Within r²SCAN, AsP3 [R3] is found to have a shear modulus (VRH average) of 24.14 GPa, an isotropic Young's modulus in the Voigt–Reuss–Hill (VRH) scheme of 61.16 GPa, an elastic constant C$_{11}$ of 78.86 GPa, an elastic constant C$_{12}$ of 27.73 GPa, an elastic constant C$_{13}$ of 31.48 GPa and an elastic constant C$_{33}$ of 57.63 GPa.

Within MACE-MPA-0 (machine-learned potential), CaRuNiSi$_{2}$ [I$\bar{4}$m2] is found to have a shear modulus (VRH average) of 56.46 GPa, an isotropic Young's modulus in the Voigt–Reuss–Hill (VRH) scheme of 144.3 GPa, an elastic constant C$_{11}$ of 180.9 GPa, an elastic constant C$_{12}$ of 69.32 GPa, an elastic constant C$_{13}$ of 78.18 GPa and an elastic constant C$_{33}$ of 162.4 GPa.

LiAgMoO$_{4}$ [I$\bar{4}$] was studied in GGA-PBEsol, where its shear modulus (VRH average) equals 10.08 GPa, its isotropic Young's modulus in the Voigt–Reuss–Hill (VRH) scheme equals 27.82 GPa, its elastic constant C$_{11}$ equals 46.07 GPa, its elastic constant C$_{12}$ equals 27.99 GPa and its elastic constant C$_{13}$ equals 39.22 GPa.

Zr$_{3}$SiN [Cmcm] was studied in PET-MAD-S 1.6 (machine-learned potential), where its shear modulus (VRH average) equals 88.54 GPa, its isotropic Young's modulus in the Voigt–Reuss–Hill (VRH) scheme equals 219.5 GPa, its Poisson's ratio (Hill) equals 0.239, its longitudinal sound velocity v$_{l}$ (polycrystalline) equals 6.408 km s⁻¹, its S-wave velocity of the polycrystalline material equals 3.750 km s⁻¹ and its θ$_{D}$ from the mean sound velocity equals 484.8 K.

Fe4Co8SiGe3 [Pm-3m] was studied in PET-OMat-S (machine-learned potential), where its shear modulus (VRH average) equals 64.89 GPa, its isotropic Young's modulus in the Voigt–Reuss–Hill (VRH) scheme equals 173.1 GPa, its maximum zone-centre phonon frequency ω$_{max}$ of the modelled cell equals 314.1 cm^-1, its enthalpy of mixing ΔH$_{mix}$ from the Fm$\bar{3}$m end members FeCo$_{2}$Ge and FeCo$_{2}$Si equals 0.288 meV/atom, its Poisson's ratio (Hill) equals 0.334 and its longitudinal sound velocity v$_{l}$ (polycrystalline) equals 5.562 km s⁻¹.

Within MACE-MPA-0+D3(BJ) (machine-learned potential), In$_{2}$Al$_{2}$Te$_{5}$S [Cm] is found to have a shear modulus (VRH average) of 11.68 GPa, an isotropic Young's modulus in the Voigt–Reuss–Hill (VRH) scheme of 30.89 GPa, a maximum zone-centre phonon frequency ω$_{max}$ of the modelled cell of 331.1 cm^-1, an enthalpy of mixing ΔH$_{mix}$ from the Cmc21 end members InAlS$_{3}$ and InAlTe$_{3}$ of 29.72 meV/atom and a Poisson's ratio (Hill) of 0.323.

Within PET-OMat-S (machine-learned potential), MnCuGa [P$\bar{6}$m2] is found to have a shear modulus (VRH average) of 55.95 GPa, an isotropic Young's modulus in the Voigt–Reuss–Hill (VRH) scheme of 141.7 GPa, an elastic constant C$_{11}$ of 204.2 GPa, an elastic constant C$_{12}$ of 84.94 GPa, an elastic constant C$_{13}$ of 44.56 GPa and an elastic constant C$_{33}$ of 167.3 GPa.

Within GGA-PBEsol, CaPt$_{3}$Ga$_{2}$ [P6/mmm] is found to have a shear modulus (VRH average) of 74.08 GPa, an isotropic Young's modulus in the Voigt–Reuss–Hill (VRH) scheme of 191.1 GPa, an elastic constant C$_{11}$ of 244.4 GPa, an elastic constant C$_{12}$ of 78.71 GPa, an elastic constant C$_{13}$ of 109.9 GPa and an elastic constant C$_{33}$ of 292.1 GPa.

Within EAM (force field), Ti12CuNi3 [I4/mmm] is found to have a shear modulus (VRH average) of 35.36 GPa, an isotropic Young's modulus in the Voigt–Reuss–Hill (VRH) scheme of 96.09 GPa, a maximum zone-centre phonon frequency ω$_{max}$ of the modelled cell of 293.3 cm^-1, a Poisson's ratio (Hill) of 0.359, a longitudinal sound velocity v$_{l}$ (polycrystalline) of 5.520 km s⁻¹ and a S-wave velocity of the polycrystalline material of 2.590 km s⁻¹.

Mo$_{3}$Cu [Pm$\bar{3}$n] was studied in EAM (force field), where its shear modulus (VRH average) equals 95.81 GPa, its isotropic Young's modulus in the Voigt–Reuss–Hill (VRH) scheme equals 247.5 GPa, its elastic constant C$_{11}$ equals 381.4 GPa, its elastic constant C$_{12}$ equals 106.3 GPa, its elastic constant C$_{44}$ equals 74.96 GPa and its maximum zone-centre phonon frequency ω$_{max}$ of the modelled cell equals 349.8 cm^-1.

Within MACE-MPA-0+D3(BJ) (machine-learned potential), Sb2SSeTe [C2/m] is found to have a shear modulus (VRH average) of 13.44 GPa, an isotropic Young's modulus in the Voigt–Reuss–Hill (VRH) scheme of 34.75 GPa and a Poisson's ratio (Hill) of 0.293.

HfPtPd$_{2}$ [Cmcm] was studied in PET-MAD-S 1.6 (machine-learned potential), where its shear modulus (VRH average) equals 71.09 GPa, its isotropic Young's modulus in the Voigt–Reuss–Hill (VRH) scheme equals 189.4 GPa, its Poisson's ratio (Hill) equals 0.332, its longitudinal sound velocity v$_{l}$ (polycrystalline) equals 4.309 km s⁻¹, its S-wave velocity of the polycrystalline material equals 2.160 km s⁻¹ and its θ$_{D}$ from the mean sound velocity equals 286.4 K.

Within SevenNet-l3i5 (machine-learned potential), Eu4NiPtCu2Al8 [Cm] is found to have a shear modulus (VRH average) of 24.70 GPa, an isotropic Young's modulus in the Voigt–Reuss–Hill (VRH) scheme of 65.04 GPa, a maximum zone-centre phonon frequency ω$_{max}$ of the modelled cell of 308.8 cm^-1, an enthalpy of mixing ΔH$_{mix}$ from the Amm2 end members Eu$_{2}$PtCuAl$_{4}$ and Eu$_{2}$NiCuAl$_{4}$ of -0.730 meV/atom, a Poisson's ratio (Hill) of 0.317 and a longitudinal sound velocity v$_{l}$ (polycrystalline) of 3.865 km s⁻¹.

Hg$_{2}$Zn$_{3}$Cd$_{5}$S$_{4}$Se$_{6}$ [Cm] was studied in Stillinger-Weber (force field), where its shear modulus (VRH average) equals 29.94 GPa, its isotropic Young's modulus in the Voigt–Reuss–Hill (VRH) scheme equals 77.50 GPa, its maximum zone-centre phonon frequency ω$_{max}$ of the modelled cell equals 418.5 cm^-1, its enthalpy of mixing ΔH$_{mix}$ from the R3m end members HgZn$_{4}$S$_{2}$Se$_{3}$ and HgCd$_{4}$S$_{2}$Se$_{3}$ equals 7.892 meV/atom, its Poisson's ratio (Hill) equals 0.294 and its longitudinal sound velocity v$_{l}$ (polycrystalline) equals 4.189 km s⁻¹.

ZrTi$_{4}$Mn [C2/m] was studied in SevenNet-l3i5 (machine-learned potential) (remark: doubtful: it relaxed to a cell whose proportions differ from the given one's by over 8%), where its shear modulus (VRH average) equals 26.11 GPa, its isotropic Young's modulus in the Voigt–Reuss–Hill (VRH) scheme equals 72.97 GPa and its Poisson's ratio (Hill) equals 0.398.

Within GGA-PBEsol, Pb$_{5}$Se$_{4}$Te [Immm] is found to have a shear modulus (VRH average) of 28.99 GPa, an isotropic Young's modulus in the Voigt–Reuss–Hill (VRH) scheme of 73.28 GPa, a Poisson's ratio (Hill) of 0.264, a longitudinal sound velocity v$_{l}$ (polycrystalline) of 3.285 km s⁻¹, a S-wave velocity of the polycrystalline material of 1.861 km s⁻¹ and a θ$_{D}$ from the mean sound velocity of 199.7 K.

Within PET-OMAD-S (machine-learned potential), Mg3Zn3Ga2 [Cmcm] is found to have a shear modulus (VRH average) of 16.84 GPa, an isotropic Young's modulus in the Voigt–Reuss–Hill (VRH) scheme of 45.93 GPa, a Poisson's ratio (Hill) of 0.363, a longitudinal sound velocity v$_{l}$ (polycrystalline) of 4.054 km s⁻¹, a S-wave velocity of the polycrystalline material of 1.879 km s⁻¹ and a θ$_{D}$ from the mean sound velocity of 241.4 K.

Within r²SCAN, Cs$_{2}$Hg$_{3}$Sn$_{2}$S$_{8}$ [P$\bar{1}$] is found to have a shear modulus (VRH average) of 7.15 GPa, an isotropic Young's modulus in the Voigt–Reuss–Hill (VRH) scheme of 18.61 GPa, a Poisson's ratio (Hill) of 0.302, a longitudinal sound velocity v$_{l}$ (polycrystalline) of 2.258 km s⁻¹, a S-wave velocity of the polycrystalline material of 1.203 km s⁻¹ and a θ$_{D}$ from the mean sound velocity of 128.1 K.

IrCo$_{7}$Ni$_{2}$ [C2/m] was studied in MACE-MPA-0 (machine-learned potential), where its shear modulus (VRH average) equals 113.3 GPa, its isotropic Young's modulus in the Voigt–Reuss–Hill (VRH) scheme equals 289.4 GPa, its Poisson's ratio (Hill) equals 0.278, its longitudinal sound velocity v$_{l}$ (polycrystalline) equals 5.923 km s⁻¹, its S-wave velocity of the polycrystalline material equals 3.287 km s⁻¹ and its θ$_{D}$ from the mean sound velocity equals 483.8 K.

Within PET-OMat-S (machine-learned potential), Ag$_{7}$InSn$_{2}$ [C2/m] is found to have a shear modulus (VRH average) of 15.05 GPa, an isotropic Young's modulus in the Voigt–Reuss–Hill (VRH) scheme of 42.11 GPa, a maximum zone-centre phonon frequency ω$_{max}$ of the modelled cell of 129.3 cm^-1, an enthalpy of mixing ΔH$_{mix}$ from the C2/m end members Ag$_{7}$Sn$_{3}$ and Ag$_{7}$In$_{3}$ of 0.537 meV/atom, a Poisson's ratio (Hill) of 0.399 and a longitudinal sound velocity v$_{l}$ (polycrystalline) of 3.106 km s⁻¹.

Within PET-MAD-S 1.6 (machine-learned potential), ZrW$_{2}$O$_{8}$ [C2/c] is found to have a shear modulus (VRH average) of 57.61 GPa, an isotropic Young's modulus in the Voigt–Reuss–Hill (VRH) scheme of 149.3 GPa, a maximum zone-centre phonon frequency ω$_{max}$ of the modelled cell of 973.8 cm^-1, a Poisson's ratio (Hill) of 0.296, a longitudinal sound velocity v$_{l}$ (polycrystalline) of 5.351 km s⁻¹ and a S-wave velocity of the polycrystalline material of 2.881 km s⁻¹.

Within GGA-PBEsol, CaAsSe$_{3}$ [P1] is found to have a shear modulus (VRH average) of 11.99 GPa, an isotropic Young's modulus in the Voigt–Reuss–Hill (VRH) scheme of 30.54 GPa and a Poisson's ratio (Hill) of 0.274.

Ba2VSe4 [P21/m] was studied in PET-OMat-S (machine-learned potential), where its shear modulus (VRH average) equals 10.85 GPa, its isotropic Young's modulus in the Voigt–Reuss–Hill (VRH) scheme equals 28.29 GPa, its maximum zone-centre phonon frequency ω$_{max}$ of the modelled cell equals 340.5 cm^-1, its Poisson's ratio (Hill) equals 0.303, its longitudinal sound velocity v$_{l}$ (polycrystalline) equals 2.835 km s⁻¹ and its S-wave velocity of the polycrystalline material equals 1.506 km s⁻¹.

Within MACE-MPA-0 (machine-learned potential), Mn$_{3}$CuFe$_{6}$Al$_{6}$ [C2] is found to have a shear modulus (VRH average) of 63.92 GPa, an isotropic Young's modulus in the Voigt–Reuss–Hill (VRH) scheme of 163.5 GPa, a maximum zone-centre phonon frequency ω$_{max}$ of the modelled cell of 360.8 cm^-1, an enthalpy of mixing ΔH$_{mix}$ from the Immm end members Mn$_{2}$Fe$_{3}$Al$_{3}$ and Cu$_{2}$Fe$_{3}$Al$_{3}$ of 19.71 meV/atom, a Poisson's ratio (Hill) of 0.279 and a longitudinal sound velocity v$_{l}$ (polycrystalline) of 5.741 km s⁻¹.